First-principles data

| Compound | Symmetry | Method | Result |
|---|---|---|---|
| Zr5GeSb3 | P63/mcm | r²SCAN | spin polarisation of the current, negative for the minority spin 0.00 %; lowest plasma frequency of any direction 2.44 eV; highest plasma frequency of any direction 3.27 eV; resistivity times mean free path 25.8 10⁻¹⁶ Ω m²; resistivity times mean free path, along the best axis 18.5 10⁻¹⁶ Ω m²; resistivity times mean free path, along the worst axis 32.2 10⁻¹⁶ Ω m² |
| BaNb4O5F | P4/mmm | r²SCAN | spin polarisation of the current, negative for the minority spin 0.00 %; lowest plasma frequency of any direction 0.41 eV; highest plasma frequency of any direction 3.69 eV; resistivity times mean free path 28.0 10⁻¹⁶ Ω m²; resistivity times mean free path, along the best axis 18.8 10⁻¹⁶ Ω m²; root-mean-square Fermi velocity 5.11 10⁵ m/s |
| CuIn$_{2}$Se$_{4}$ | I$\bar{4}$, #82 | r2SCAN+rVV10 | spin polarisation of the current, negative for the minority spin 0.00 %; root-mean-square Fermi velocity 3.15 10⁵ m/s; lowest plasma frequency of any direction 2.54 eV; resistivity times mean free path 24.6 10⁻¹⁶ Ω m²; resistivity times mean free path, along the best axis 24.4 10⁻¹⁶ Ω m²; resistivity times mean free path, along the worst axis 25.1 10⁻¹⁶ Ω m² |
| Rb5Bi2Sb2 | C2/m | r2SCAN+rVV10 | spin polarisation of the current, negative for the minority spin 0.00 %; root-mean-square Fermi velocity 2.78 10⁵ m/s; lowest plasma frequency of any direction 0.33 eV; resistivity times mean free path 123.0 10⁻¹⁶ Ω m²; resistivity times mean free path, along the best axis 48.9 10⁻¹⁶ Ω m²; plasma frequency along a 0.43 eV |
| SrRh$_{4}$Sb$_{2}$ | I4/mcm, #140 | r2SCAN+rVV10 | spin polarisation of the current, negative for the minority spin 16 %; root-mean-square Fermi velocity 2.12 10⁵ m/s; lowest plasma frequency of any direction 2.13 eV; resistivity times mean free path 22.9 10⁻¹⁶ Ω m²; resistivity times mean free path, along the best axis 19.6 10⁻¹⁶ Ω m²; resistivity times mean free path, along the worst axis 25.0 10⁻¹⁶ Ω m² |
| Pt$_{2}$InTe$_{3}$ | P$\bar{3}$m1, #164 | r2SCAN+rVV10 | spin polarisation of the current, negative for the minority spin 0.00 %; root-mean-square Fermi velocity 5.65 10⁵ m/s; lowest plasma frequency of any direction 2.46 eV; resistivity times mean free path 33.8 10⁻¹⁶ Ω m²; resistivity times mean free path, along the best axis 29.1 10⁻¹⁶ Ω m²; resistivity times mean free path, along the worst axis 50.1 10⁻¹⁶ Ω m² |
| TaRu$_{3}$ | Pm$\bar{3}$m, #221 | r²SCAN | spin polarisation of the current, negative for the minority spin 0.00 %; lowest plasma frequency of any direction 7.90 eV; highest plasma frequency of any direction 7.90 eV; resistivity times mean free path 5.0 10⁻¹⁶ Ω m²; resistivity times mean free path, along the best axis 5.0 10⁻¹⁶ Ω m²; resistivity times mean free path, along the worst axis 5.0 10⁻¹⁶ Ω m² |
| Th2Se3 | R-3m | r2SCAN+rVV10 | spin polarisation of the current, negative for the minority spin 0.00 %; root-mean-square Fermi velocity 4.28 10⁵ m/s; lowest plasma frequency of any direction 0.54 eV; resistivity times mean free path 31.3 10⁻¹⁶ Ω m²; resistivity times mean free path, along the best axis 21.3 10⁻¹⁶ Ω m²; resistivity times mean free path, along the worst axis 484.3 10⁻¹⁶ Ω m² |
| alpha-PdSn$_{2}$ | - | r2SCAN+rVV10 | spin polarisation of the current, negative for the minority spin 0.00 %; root-mean-square Fermi velocity 7.95 10⁵ m/s; lowest plasma frequency of any direction 3.76 eV; resistivity times mean free path 16.8 10⁻¹⁶ Ω m²; resistivity times mean free path, along the best axis 14.2 10⁻¹⁶ Ω m²; resistivity times mean free path, along the worst axis 26.4 10⁻¹⁶ Ω m² |
| YFe2Al10 | Cmcm | r²SCAN | spin polarisation of the current, negative for the minority spin 0.00 %; lowest plasma frequency of any direction 1.01 eV; highest plasma frequency of any direction 1.96 eV; resistivity times mean free path 50.0 10⁻¹⁶ Ω m²; resistivity times mean free path, along the best axis 32.6 10⁻¹⁶ Ω m²; resistivity times mean free path, along the worst axis 95.8 10⁻¹⁶ Ω m² |
| FeB-type YCu | Pnma | r2SCAN+rVV10 | spin polarisation of the current, negative for the minority spin 0.00 %; root-mean-square Fermi velocity 3.53 10⁵ m/s; lowest plasma frequency of any direction 2.93 eV; resistivity times mean free path 20.1 10⁻¹⁶ Ω m²; resistivity times mean free path, along the best axis 17.3 10⁻¹⁶ Ω m²; resistivity times mean free path, along the worst axis 22.1 10⁻¹⁶ Ω m² |
| ZrAl3C3 | P63/mmc | r²SCAN | spin polarisation of the current, negative for the minority spin 0.00 %; lowest plasma frequency of any direction 1.00 eV; highest plasma frequency of any direction 5.15 eV; resistivity times mean free path 21.0 10⁻¹⁶ Ω m²; resistivity times mean free path, along the best axis 14.3 10⁻¹⁶ Ω m²; resistivity times mean free path, along the worst axis 377.0 10⁻¹⁶ Ω m² |
| YPd$_{2}$B$_{2}$C | I4/mmm, #139 | r²SCAN | spin polarisation of the current, negative for the minority spin 0.00 %; lowest plasma frequency of any direction 4.89 eV; highest plasma frequency of any direction 5.11 eV; resistivity times mean free path 11.1 10⁻¹⁶ Ω m²; resistivity times mean free path, along the best axis 10.8 10⁻¹⁶ Ω m²; resistivity times mean free path, along the worst axis 11.2 10⁻¹⁶ Ω m² |
| HfTaAs | Pnma | r²SCAN | spin polarisation of the current, negative for the minority spin 0.00 %; lowest plasma frequency of any direction 2.94 eV; highest plasma frequency of any direction 3.51 eV; resistivity times mean free path 19.8 10⁻¹⁶ Ω m²; resistivity times mean free path, along the best axis 17.5 10⁻¹⁶ Ω m²; resistivity times mean free path, along the worst axis 24.4 10⁻¹⁶ Ω m² |
| Cr$_{5}$B$_{2}$P | I4/mcm, #140 | r²SCAN | spin polarisation of the current, negative for the minority spin -20 %; lowest plasma frequency of any direction 2.70 eV; highest plasma frequency of any direction 2.86 eV; resistivity times mean free path 14.8 10⁻¹⁶ Ω m²; resistivity times mean free path, along the best axis 14.4 10⁻¹⁶ Ω m²; resistivity times mean free path, along the worst axis 15.9 10⁻¹⁶ Ω m² |
| Ba$_{2}$IrAu | P$\bar{3}$m1, #164 | r²SCAN | spin polarisation of the current, negative for the minority spin 0.00 %; lowest plasma frequency of any direction 2.03 eV; highest plasma frequency of any direction 2.69 eV; resistivity times mean free path 49.0 10⁻¹⁶ Ω m²; resistivity times mean free path, along the best axis 39.2 10⁻¹⁶ Ω m²; resistivity times mean free path, along the worst axis 55.9 10⁻¹⁶ Ω m² |
| CoIn$_{4}$ | Im$\bar{3}$m, #229 | r2SCAN+rVV10 | spin polarisation of the current, negative for the minority spin 55 %; root-mean-square Fermi velocity 9.01 10⁵ m/s; lowest plasma frequency of any direction 6.58 eV; resistivity times mean free path 11.0 10⁻¹⁶ Ω m²; resistivity times mean free path, along the best axis 11.0 10⁻¹⁶ Ω m²; resistivity times mean free path, along the worst axis 11.0 10⁻¹⁶ Ω m² |
| AuZnGa | F$\bar{4}$3m, #216 | r²SCAN | spin polarisation of the current, negative for the minority spin 0.00 %; lowest plasma frequency of any direction 8.75 eV; highest plasma frequency of any direction 8.75 eV; resistivity times mean free path 8.5 10⁻¹⁶ Ω m²; resistivity times mean free path, along the best axis 8.5 10⁻¹⁶ Ω m²; resistivity times mean free path, along the worst axis 8.5 10⁻¹⁶ Ω m² |
| YPdGa | Pnma, #62 | r²SCAN | spin polarisation of the current, negative for the minority spin 0.00 %; lowest plasma frequency of any direction 3.08 eV; highest plasma frequency of any direction 4.12 eV; resistivity times mean free path 16.0 10⁻¹⁶ Ω m²; resistivity times mean free path, along the best axis 13.4 10⁻¹⁶ Ω m²; resistivity times mean free path, along the worst axis 25.0 10⁻¹⁶ Ω m² |
| layered perovskite Sr$_{2}$VO$_{4}$ | - | r²SCAN | spin polarisation of the current, negative for the minority spin 100 %; lowest plasma frequency of any direction 0.39 eV; highest plasma frequency of any direction 2.71 eV; resistivity times mean free path 32.8 10⁻¹⁶ Ω m²; resistivity times mean free path, along the best axis 22.2 10⁻¹⁶ Ω m²; resistivity times mean free path, along the worst axis 744.9 10⁻¹⁶ Ω m² |
| NbMoB | Cmcm, #63 | r²SCAN | spin polarisation of the current, negative for the minority spin 0.00 %; lowest plasma frequency of any direction 4.37 eV; highest plasma frequency of any direction 4.64 eV; resistivity times mean free path 13.5 10⁻¹⁶ Ω m²; resistivity times mean free path, along the best axis 13.1 10⁻¹⁶ Ω m²; resistivity times mean free path, along the worst axis 14.4 10⁻¹⁶ Ω m² |
| Pd$_{4}$Al$_{3}$Ge | R3, #146 | r²SCAN | spin polarisation of the current, negative for the minority spin 0.00 %; lowest plasma frequency of any direction 4.53 eV; highest plasma frequency of any direction 4.58 eV; resistivity times mean free path 19.1 10⁻¹⁶ Ω m²; resistivity times mean free path, along the best axis 19.0 10⁻¹⁶ Ω m²; resistivity times mean free path, along the worst axis 19.2 10⁻¹⁶ Ω m² |
| HfTa$_{3}$C$_{2}$ | P$\bar{3}$m1, #164 | r²SCAN | spin polarisation of the current, negative for the minority spin 0.00 %; lowest plasma frequency of any direction 2.82 eV; highest plasma frequency of any direction 3.37 eV; resistivity times mean free path 22.5 10⁻¹⁶ Ω m²; resistivity times mean free path, along the best axis 18.0 10⁻¹⁶ Ω m²; resistivity times mean free path, along the worst axis 25.6 10⁻¹⁶ Ω m² |
| Y$_{4}$Sb$_{3}$S | R$\bar{3}$m, #166 | r2SCAN+rVV10 | spin polarisation of the current, negative for the minority spin 0.00 %; root-mean-square Fermi velocity 6.50 10⁵ m/s; lowest plasma frequency of any direction 2.03 eV; resistivity times mean free path 35.8 10⁻¹⁶ Ω m²; resistivity times mean free path, along the best axis 28.4 10⁻¹⁶ Ω m²; resistivity times mean free path, along the worst axis 75.2 10⁻¹⁶ Ω m² |